Computed values

formula	space group	functional	ratio of absorption cross-section to particle volume for a small sphere suspended in water at wavelengths of 400 to 700 nm [μm²/μm³]	ratio of absorption cross-section to particle volume for a small sphere suspended in water at wavelengths of 700 to 1350 nm [μm²/μm³]
Ca7Sn3O2	Cmmm	DFT-r2SCAN	17	5.7
Ag2O4Ru	#12	DFT-r2SCAN	22	9.1
CrFeMn2N	#123	DFT-r2SCAN	15	6.7
TiRu6Ga5	Cmmm	DFT-r2SCAN	11	9.8
YGa2	Imma	DFT-r2SCAN	11	5.9
Au11GaSr	#12	DFT-r2SCAN	25	3.4
CuNi6Ti	#123	DFT-r2SCAN	10	3.2
Pt5Sc4Y	#123	DFT-r2SCAN	32	4.9
CZn	#194	r²SCAN+rVV10	16	3.7
Be5Fe	#216	DFT-r2SCAN	14	5.5
Ag5F	#65	DFT-r2SCAN	43	5.3
AgAl3Ca3	#12	DFT-r2SCAN	29	5.9
BaRhSn	#12	DFT-r2SCAN	22	5.1
Zr10IrSb5	I422	DFT-r2SCAN	17	5.3
HfPt5Sc4	#123	DFT-r2SCAN	32	5.5
Au7Zn	#225	DFT-r2SCAN	29	1.5
Ba2PtZn7	#115	DFT-r2SCAN	23	4.4
Yb(NH2)2	I41/amd	DFT-r2SCAN	12	6.9
Au2Ga4Na	#62	DFT-r2SCAN	14	3.4
Mo2TiV5	#139	DFT-r2SCAN	11	4.6
Os2U2Zn	#71	DFT-r2SCAN	9.9	3.8
Nb4Ta4Tc	#139	DFT-r2SCAN	12	5.1
Y4SiCSb	Cmcm	DFT-r2SCAN	14	7.8
GaPd4Sc	#12	DFT-r2SCAN	17	5.8